Computed values

Within GGA-PBEsol, BaTiN2 (I-42d) (remark: without LO-TO splitting) is found to have a maximum zone-center phonon frequency (no LO-TO splitting) of 845 cm^-1.